* Ir$_{4}$RhAl$_{5}$ [P4/mmm], (110) facet, 4.2 Å film: PBEsol density of states N(E) averaged over approximately E$_{F}$ ± 0.2 eV 0.742 states/eV per atom